## hydroxylated monoclinic HfO2(001) surface (7.6 bridging OH/nm²), surface Hf atom (bonded to 6 O, and to N of the adsorbate; 1.0 Å below the adsorbate-free surface's top heavy atom) beside reacted HfCp(NMe2)3 (turned into C11H24HfN3 (with H from the slab, on Hf and O)), adsorption density 0.95 nm⁻²
HSE06 ΔSCF on r2SCAN+rVV10 geometries results
remark: its lab check passed, but had no case like this; its calibration, in a metal, may not carry over; other products may be lower; less sure for a transition metal in a compound
core-level Hf 4f7/2 binding energy (from the vacuum level of the adsorbate-free surface, calibrated to one measured line): 21.61 eV